Computed values

| Compound | Space group | Case | Method | Remark | Result |
|---|---|---|---|---|---|
| the gas-phase ion-pair formation e⁻ + Ge(NMe2) → Ge⁺ + NMe2⁻ + e⁻ | - | - | ωB97M-V//ωB97X-D3(BJ) | not checked against measurements | thermochemical threshold energy at 0 K 10.32 eV |
| Mo/Ag(110) (single adatom) | - | - | transition-state theory on r²SCAN+rVV10 | this method missed its lab check on barriers; the adatom is metastable, as it's lower once it enters or rearranges the surface | rate per path of hopping in the second easiest direction (25 °C) 2.9e-06 s⁻¹; rate per path of hopping in the second easiest direction (100 °C) 0.012 s⁻¹; rate per path of hopping in the second easiest direction (250 °C) 170 s⁻¹; rate per path of hopping in the second easiest direction (400 °C) 33000 s⁻¹ |
| bixbyite indium oxide | Ia-3 | V_In–H_i, S = 1/2 center of charge -1 and roughly C1 symmetry, on the In site coordinated by 6 O at 2.19 Å on average | DD-PBE0 on HSE06 geometries | this charge is never the stable one | net spin on all the H atoms 0.00 electrons; net spin on all the In atoms -0.02 electrons; net spin on all the O atoms 1.02 electrons |
| monoclinic HfO2 | P21/c | In on Hf's site next to a vacancy of O, charge -2, spin 1/2, on the O site with 3 Hf at a mean 2.08 Å, about C1 symmetry, nucleus: Hf with 7 O at 2.05 to 2.23 Å, 3.42 Å from the atom with the most spin | r²SCAN on HSE06 geometries | - | net spin on the atom (in its Voronoi cell) 0.015 electrons |
| clean (110) surface of tungsten | - | tetrakis(dimethylamido)molybdenum adsorbed on a full inhibitor layer of aniline (bound by aniline → C6H6N* + ½ H2; 2.0 per nm²), surface cell area 1.48 nm² | transition-state theory on r²SCAN+rVV10 | not checked against measurements; with estimated vibrations | Arrhenius activation energy of molecular desorption (250 °C) 0.84 eV; log10 of the prefactor of molecular desorption in s⁻¹ (250 °C) 18.6; log10 of the rate constant of molecular desorption in s⁻¹ (150 °C) 8.6; log10 of the rate constant of molecular desorption in s⁻¹ (250 °C) 10.5; log10 of the rate constant of molecular desorption in s⁻¹ (350 °C) 11.8 |
| bond-cleaving attack of HF, accompanied by HCl, on the Si–N bond of the Si3N4 cluster model Si(NHSiH3)2(OH)-NHSiH3 in water | - | 3 extra explicit H2O, [preassociated etchant] = 1 M, associative mechanism | ωB97M-V/SMD//B3LYP-D4 | this method missed its lab check; ωB97M-V's Si-N barriers are far below those from measured etch rates | gas-phase electronic part of the Gibbs energy barrier at 25 °C 69.0 kJ/mol; continuum solvation part of the Gibbs energy barrier at 25 °C -55.0 kJ/mol; zero-point part of the Gibbs energy barrier at 25 °C 5.9 kJ/mol; thermal enthalpy part of the Gibbs energy barrier at 25 °C -4.5 kJ/mol; entropic (-TΔS) part of the Gibbs energy barrier at 25 °C 12.1 kJ/mol |
| TiN(100) (clean surface) | - | reaction MeSH → SMe* + H* (by S-H scission, with the H going to the surface's N; MeSH = methanethiol), surface cell area 1.16 nm² | r²SCAN+rVV10 | not checked against measurements | reaction energy (from the separated reactants to the adsorbed products) -0.79 eV |
| TaMoN | P4/nmm | r2SCAN structure | HSE06 + Boltzmann transport with a constant relaxation time | the same calculation in r2SCAN missed its lab check on Hall coefficients for a constant mean free path; the lattice has imaginary phonons at 295 K in one or more functionals; so anisotropic that a polycrystal's value can lie far from the mean | ordinary weak-field Hall coefficient at 295 K (negative if electron-like) (field along a) -0.951 ×10⁻¹⁰ m³/C; ordinary weak-field Hall coefficient at 295 K (negative if electron-like) (field along c) -1.27 ×10⁻¹⁰ m³/C; ordinary weak-field Hall coefficient at 295 K (negative if electron-like) (averaged over directions) -1.06 ×10⁻¹⁰ m³/C |
| LiAuSn | P63/mmc | crystal structure from r2SCAN | HSE06 + Boltzmann transport with a constant mean free path | the same calculation in r2SCAN missed its lab check | ordinary weak-field Hall coefficient at 295 K (negative if electron-like) (field along a) 0.970 ×10⁻¹⁰ m³/C; ordinary weak-field Hall coefficient at 295 K (negative if electron-like) (field along c) 4.38 ×10⁻¹⁰ m³/C; ordinary weak-field Hall coefficient at 295 K (negative if electron-like) (averaged over directions) 2.11 ×10⁻¹⁰ m³/C |
| Si(001) surface with a 2×1 surface unit cell and Br termination | - | reaction H2(g) + Br* → H* + HBr(g) (exchange with a surface group; the two bonds swap partners) at a surface Si atom, 2.36 nm² supercell | r²SCAN+rVV10 | - | length of the new H-Si bond in the product 1.49 Å |
| a-GaZnO (Ga:Zn = 1:2) | - | Zn atom (neighbours O at 1.92, 2.05, 2.10 and 2.12 Å; nearest metal Ga at 2.76 Å; 2.42 Å from the defect) at an O vacancy (charge +2; the missing O was bonded to 2 Ga and 2 Zn; nearest metals Ga at 2.1 Å, Zn at 2.4 Å, Zn at 2.8 Å, Ga at 3.0 Å and Zn at 3.4 Å) | HSE06 on r²SCAN geometries | such values missed their lab check; a learned potential made the glass; includes a lasting rearrangement of the glass | quadrupole coupling C_Q of ⁶⁷Zn 23.2 MHz; field-gradient asymmetry η 0.65 |
| an isolated pair of neutral Kr and Tc atoms | - | lowest electronic state found, relative to the separate atoms | scalar-relativistic r²SCAN | not checked against measurements; r2SCAN's free Tc atom has a configuration that isn't the lowest in CCSD(T) | interaction energy (2.8 Å apart) 0.184 eV; interaction energy (3 Å apart) 0.079 eV |